Calculated properties

Sr2PdH4 (I4/mmm) by SevenNet-l3i5+D3(BJ) (machine-learned potential) → shear modulus (Hill average) 18.73 GPa, Young's modulus (Hill average) 47.58 GPa, elastic constant C11 63.08 GPa, elastic constant C12 20.09 GPa, elastic constant C13 22.30 GPa, elastic constant C33 55.25 GPa
AlBr2I (C2/m, #12) by MACE-MPA-0+D3(BJ) (machine-learned potential) → shear modulus (Hill average) 12.22 GPa, Young's modulus (Hill average) 30.22 GPa, Poisson's ratio (Hill average) 0.236
Hf5Se3S (Cm, #8) by MACE-MPA-0 (machine-learned potential) → shear modulus (Hill average) 41.62 GPa, Young's modulus (Hill average) 107.0 GPa, Poisson's ratio (Hill average) 0.286, longitudinal speed of sound in a polycrystal 3.710 km/s, transverse speed of sound in a polycrystal 2.032 km/s, elastic Debye temperature 243.5 K
Pt4TiSSe9 (P3m1) by r2SCAN+rVV10 → shear modulus (Hill average) 26.69 GPa, Young's modulus (Hill average) 66.23 GPa, elastic constant C11 158.3 GPa, elastic constant C12 51.09 GPa, elastic constant C13 25.60 GPa, elastic constant C33 24.57 GPa
intermetallic Rh5Ni2 (I4/mmm, #139) by PET-OMat-S (machine-learned potential) → shear modulus (Hill average) 120.9 GPa, Young's modulus (Hill average) 307.3 GPa, elastic constant C11 401.0 GPa, elastic constant C12 122.7 GPa, elastic constant C13 171.4 GPa, elastic constant C33 289.7 GPa
intermetallic Fe3CoPdCu (P3m1, #156) by EAM (force field) → shear modulus (Hill average) 56.17 GPa, Young's modulus (Hill average) 151.5 GPa, elastic constant C11 275.8 GPa, elastic constant C12 125.5 GPa, elastic constant C13 101.6 GPa, elastic constant C33 289.4 GPa
intermetallic Hf2RuAl3 (P63/mmc, #194) by PET-OMat-S (machine-learned potential) → shear modulus (Hill average) 86.42 GPa, Young's modulus (Hill average) 214.3 GPa, elastic constant C11 235.5 GPa, elastic constant C12 86.31 GPa, elastic constant C13 85.73 GPa, elastic constant C33 248.9 GPa
Co6NbSi4 (cobalt niobium silicide) (P-6m2, #187) by PET-OMat-S (machine-learned potential) → shear modulus (Hill average) 110.0 GPa, Young's modulus (Hill average) 281.1 GPa, elastic constant C11 343.6 GPa, elastic constant C12 145.7 GPa, elastic constant C13 141.4 GPa, elastic constant C33 348.0 GPa
Lu2Pt3Pd3 (Pmmm) by SevenNet-l3i5 (machine-learned potential) → shear modulus (Hill average) 60.07 GPa, Young's modulus (Hill average) 160.2 GPa, Poisson's ratio (Hill average) 0.334, longitudinal speed of sound in a polycrystal 3.959 km/s, transverse speed of sound in a polycrystal 1.977 km/s, elastic Debye temperature 257.1 K
RbLiWO4 (rubidium lithium tungsten oxide) (P63, #173), lattice parameters set to RbLiCrO4 values by DFT (PBEsol) → shear modulus (Hill average) 10.08 GPa, Young's modulus (Hill average) 28.13 GPa, elastic constant C11 50.41 GPa, elastic constant C12 42.21 GPa, elastic constant C13 35.96 GPa
BaLa5Se8 (barium lanthanum selenide) (I-4, #82), lattice parameters set to BaLa5S8 values by SevenNet-0 (machine-learned potential) → shear modulus (Hill average) 32.21 GPa, Young's modulus (Hill average) 87.41 GPa, elastic constant C11 159.6 GPa, elastic constant C12 68.85 GPa, elastic constant C13 70.92 GPa, elastic constant C33 175.3 GPa
BaOsFeO6 (barium osmium iron oxide) (P-31m, #162) by PET-OMat-S (machine-learned potential) → shear modulus (Hill average) 25.47 GPa, Young's modulus (Hill average) 67.56 GPa, highest zone-centre vibration of the computed cell 618.0 cm⁻¹, energy relative to the P312 order 184.9 meV/atom, Poisson's ratio (Hill average) 0.326, longitudinal speed of sound in a polycrystal 4.132 km/s
Sr6CTeCl6 (P4/mmm, #123) by WC → shear modulus (Hill average) 18.92 GPa, Young's modulus (Hill average) 48.11 GPa, elastic constant C11 86.50 GPa, elastic constant C12 8.72 GPa, elastic constant C13 10.21 GPa, elastic constant C33 84.53 GPa
Mg4ZnTe5 (magnesium zinc telluride) (R3m, #160) by PET-OMAD-S (machine-learned potential) → shear modulus (Hill average) 11.05 GPa, Young's modulus (Hill average) 30.10 GPa, elastic constant C11 53.14 GPa, elastic constant C12 28.49 GPa, elastic constant C13 24.91 GPa, elastic constant C33 64.74 GPa
Sc2Rh4ZnGe (scandium rhodium zinc germanide) (R-3m, #166) by PET-OMat-S (machine-learned potential) → shear modulus (Hill average) 69.58 GPa, Young's modulus (Hill average) 182.2 GPa, elastic constant C11 255.2 GPa, elastic constant C12 113.3 GPa, elastic constant C13 106.9 GPa, elastic constant C33 266.5 GPa
Pt2Pd3Si4 (platinum palladium silicide) (P3m1, #156) by PET-OMat-S (machine-learned potential) → shear modulus (Hill average) 21.15 GPa, Young's modulus (Hill average) 60.02 GPa, elastic constant C11 130.9 GPa, elastic constant C12 107.0 GPa, elastic constant C13 116.4 GPa, elastic constant C33 212.5 GPa
NbCrCN (C2/m, #12) by MACE-MPA-0 (machine-learned potential) → shear modulus (Hill average) 84.41 GPa, Young's modulus (Hill average) 223.1 GPa, Poisson's ratio (Hill average) 0.322, longitudinal speed of sound in a polycrystal 6.621 km/s, transverse speed of sound in a polycrystal 3.395 km/s, elastic Debye temperature 531.1 K
Al4InBAs6 (P3m1, #156) by r2SCAN meta-GGA → shear modulus (Hill average) 41.41 GPa, Young's modulus (Hill average) 105.1 GPa, elastic constant C11 129.8 GPa, elastic constant C12 50.33 GPa, elastic constant C13 39.56 GPa, elastic constant C33 165.4 GPa
rutile NbO2 (P42/mnm) by PET-OMat-S (machine-learned potential) → shear modulus (Hill average) 94.19 GPa, Young's modulus (Hill average) 248.8 GPa, energy relative to the I41/a structure 23.34 meV/atom, Poisson's ratio (Hill average) 0.321, longitudinal speed of sound in a polycrystal 7.962 km/s, transverse speed of sound in a polycrystal 4.091 km/s [measured: NbO2 (tetragonal, I41/a): shear modulus = 97.7 GPa (298 K, Hill average from single-crystal constants, ultrasonic pulse), Poisson's ratio = 0.319 (296 K, Hill average from single-crystal constants, ultrasonic pulse), longitudinal speed of sound = 7.877 km/s (298 K, Hill average from single-crystal constants, ultrasonic pulse), transverse speed of sound = 4.069 km/s (298 K, Hill average from single-crystal constants, ultrasonic pulse)]
W2MoCrN4 (tungsten molybdenum chromium nitride) (P-62m, #189) by PET-OMat-S (machine-learned potential) → shear modulus (Hill average) 192.2 GPa, Young's modulus (Hill average) 488.0 GPa, highest zone-centre vibration of the computed cell 623.5 cm⁻¹, energy relative to the P-6m2 order -9.848 meV/atom, Poisson's ratio (Hill average) 0.269, longitudinal speed of sound in a polycrystal 7.057 km/s
intermetallic TaRhAl5 (P4/mmm, #123) by PET-OMAD-S (machine-learned potential) → shear modulus (Hill average) 64.16 GPa, Young's modulus (Hill average) 164.9 GPa, elastic constant C11 209.0 GPa, elastic constant C12 77.67 GPa, elastic constant C13 86.83 GPa, elastic constant C33 232.4 GPa
intermetallic Rh4Ir (R-3m, #166) by PET-OMat-S (machine-learned potential) → shear modulus (Hill average) 154.5 GPa, Young's modulus (Hill average) 387.4 GPa, elastic constant C11 491.3 GPa, elastic constant C12 161.0 GPa, elastic constant C13 137.2 GPa, elastic constant C33 505.8 GPa
intermetallic Ru3CoNiAl5 (P4mm, #99) by PET-OMat-S (machine-learned potential) → shear modulus (Hill average) 98.37 GPa, Young's modulus (Hill average) 249.3 GPa, elastic constant C11 270.9 GPa, elastic constant C12 127.1 GPa, elastic constant C13 127.7 GPa, elastic constant C33 300.1 GPa
intermetallic Zr3Pd2Cu (Cmmm, #65) by SevenNet-l3i5 (machine-learned potential) (remark: doubtful: it relaxed to a cell whose proportions differ from the given one's by over 8%) → shear modulus (Hill average) 19.25 GPa, Young's modulus (Hill average) 55.17 GPa, Poisson's ratio (Hill average) 0.433, longitudinal speed of sound in a polycrystal 4.440 km/s, transverse speed of sound in a polycrystal 1.528 km/s, elastic Debye temperature 195.7 K
TcAgF6 (R-3) by SevenNet-l3i5 (machine-learned potential) → shear modulus (Hill average) 2.42 GPa, Young's modulus (Hill average) 6.72 GPa, elastic constant C11 11.99 GPa, elastic constant C12 7.61 GPa, elastic constant C13 11.76 GPa, elastic constant C33 18.54 GPa
GaScB2O6 (R-3, #148) by SevenNet-0 (machine-learned potential) → shear modulus (Hill average) 80.11 GPa, Young's modulus (Hill average) 206.3 GPa, elastic constant C11 333.4 GPa, elastic constant C12 128.2 GPa, elastic constant C13 93.75 GPa, elastic constant C33 209.0 GPa
Cd5Hg3S8 (P3m1) by PET-OMat-S+D3(BJ) (machine-learned potential) → shear modulus (Hill average) 15.53 GPa, Young's modulus (Hill average) 42.75 GPa, elastic constant C11 79.20 GPa, elastic constant C12 50.31 GPa, elastic constant C13 42.61 GPa, elastic constant C33 88.22 GPa
LiAlSe2 (lithium aluminum selenide) (I-42d, #122) by SevenNet-0 (machine-learned potential) → shear modulus (Hill average) 18.47 GPa, Young's modulus (Hill average) 47.15 GPa, elastic constant C11 50.94 GPa, elastic constant C12 21.89 GPa, elastic constant C13 29.54 GPa, elastic constant C33 53.70 GPa
K2In (P6/mmm) by PET-OMAD-S (machine-learned potential) → shear modulus (Hill average) 5.88 GPa, Young's modulus (Hill average) 14.80 GPa, elastic constant C11 20.26 GPa, elastic constant C12 8.89 GPa, elastic constant C13 2.27 GPa, elastic constant C33 24.83 GPa
Zr4HfC4P (I4/mmm, #139) by SevenNet-l3i5 (machine-learned potential) → shear modulus (Hill average) 121.8 GPa, Young's modulus (Hill average) 304.5 GPa, elastic constant C11 364.8 GPa, elastic constant C12 156.0 GPa, elastic constant C13 86.53 GPa, elastic constant C33 440.6 GPa
intermetallic Ti5Mn4Co (P4/mmm, #123) by PET-OMat-S (machine-learned potential) → shear modulus (Hill average) 58.78 GPa, Young's modulus (Hill average) 157.2 GPa, elastic constant C11 273.2 GPa, elastic constant C12 110.2 GPa, elastic constant C13 99.37 GPa, elastic constant C33 283.8 GPa
Ga2PN (Pmc21, #26) by DFT (PBEsol) → shear modulus (Hill average) 68.03 GPa, Young's modulus (Hill average) 171.8 GPa, Poisson's ratio (Hill average) 0.263, Vickers hardness (empirical estimate) 10.27 GPa, longitudinal speed of sound in a polycrystal 6.505 km/s, transverse speed of sound in a polycrystal 3.689 km/s